Task: estimate the r2SCAN-D4/SMD//B3LYP-D4 result for H₃PO₄-assisted hydrolysis of the Si–Ge bond in the SiGe cluster model SiH₂(OH)-GeH₃ in aqueous solution (3 further explicit waters, etchant at 1 mol/L, direct path with no adduct) (remark: this method missed its lab check).
Answer: reactant-complex free energy at 25 °C, referenced to the free reactants 13.8 kJ mol⁻¹, Gibbs energy of the first transition state relative to the separated reactants (Si-O forms, Si-Ge breaks and 2 H transfers, 25 °C) 92.9 kJ/mol, Gibbs energy with respect to the infinitely separated reactants of the intermediate with the bond cleaved and a new group attached to the centre at 25 °C 63.8 kJ mol⁻¹ and Gibbs free energy change from the separated reactants to the product complex at 25 °C -63.0 kJ mol⁻¹

Q: What does DFT (r2SCAN) give for P on In's site near the interface of Al2O3 on In-terminated InP(001) (0.9 Å into the InP from interface 1, the upper cation-terminated (001) face of InP against Al2O3, at a site bonded to 2 O + 2 P, Fermi level at the VBM of InP, against black P and tetragonal In) (remark: one site in one model; a charge may be bound only by the small cell; not checked against measurements)?
A: The defect formation energy in charge state +1 is 0.30 eV.